DFT results

[r2SCAN+rVV10] RbPa2SbS8 in Cm: E_above_hull = 2 meV atom⁻¹, E_coh = 4.83 eV atom⁻¹, ρ = 5.07 g/cm³, formation energy with SOC = -1.342 eV atom⁻¹